When the recoil ejection of O from the surface of aminated m-HfO₂(001) holding bridging NH₂ and bridging OH at 3.8 and 3.8 per nm² respectively (12.42 eV primary knock-on atom O, 2.63 Å deeper than the outermost atom, 3 O–Hf bonds to the slab, directed along the normal toward vacuum, 1.06 nm² cell, 0 K, one simulation) is calculated with r2SCAN molecular dynamics, the normal component of the O kinetic energy after 42.02 fs is 2.47 eV, the normal component of the O kinetic energy after 51.02 fs is 1.92 eV, the normal component of the O kinetic energy after 63.02 fs is 1.52 eV and the normal component of the O kinetic energy after 75.02 fs is 1.34 eV.